Computed values

formula  space group  system  theory  remark  work function change relative to the clean surface [eV]
Ir  Fm-3m  Mn solute atom at the (111) surface, unreconstructed, with the B step (close-packed, with a triangular microfacet), on the vicinal (332) surface with terraces 12.5 Å wide, one Mn per 8.1 Å of step, with Mn in place of a top-layer Ir atom at the step's foot  PBEsol  converged only to about 0.04 eV  0.11
Cu  Fm-3m  Bi solute atom at the (111) surface, unreconstructed, with the A step (close-packed, with a square microfacet), on the vicinal (557) surface with terraces 12.4 Å wide, one Bi per 7.6 Å of step, with Bi attached to the step as an adatom  PBEsol  converged only to about 0.04 eV  -0.08